## NaLi6BiO6 in #166
hybrid DFT (HSE06) results
calculated least direct gap: 3.20 eV
calculated band gap with spin-orbit coupling: 3.06 eV
calculated least direct gap with spin-orbit coupling: 3.23 eV

## SrLaAgSe2S in #63
hybrid DFT (HSE06) results
calculated least direct gap: 2.71 eV
calculated band gap with spin-orbit coupling: 2.28 eV

## GaCrNbO6 in P42nm
hybrid DFT (HSE06) results
calculated least direct gap: 1.78 eV

## SrNi2Fe(PO4)3 in Imma
hybrid DFT (HSE06) results
calculated least direct gap: 3.44 eV

## Fr2CrVS4 in #70
r2SCAN+rVV10 results
calculated least direct gap: 0.57 eV
calculated band gap with spin-orbit coupling: 0.56 eV

## RbCo2PdBr8 in P-1
hybrid DFT (HSE06) results
calculated least direct gap: 1.15 eV

## K4Ru(NO2)6 in #148
hybrid DFT (HSE06) results
calculated least direct gap: 4.05 eV
calculated band gap with spin-orbit coupling: 3.98 eV

## RbKSe2 in #189
hybrid DFT (HSE06) results
calculated least direct gap: 2.24 eV
calculated band gap with spin-orbit coupling: 1.58 eV
calculated least direct gap with spin-orbit coupling: 2.13 eV

## Na2SrNpBr8 in #10
hybrid DFT (HSE06) results
calculated least direct gap: 2.32 eV

## CeCdPN in #166
hybrid DFT (HSE06) results
calculated least direct gap: 1.27 eV
calculated band gap with spin-orbit coupling: 1.15 eV

## KCdGeBr5 in #15
hybrid DFT (HSE06) results
calculated least direct gap: 3.12 eV
calculated band gap with spin-orbit coupling: 2.94 eV

## K3PmHo2Se6 in C2/m
hybrid DFT (HSE06) results
remark: 4f levels left out
calculated least direct gap: 3.20 eV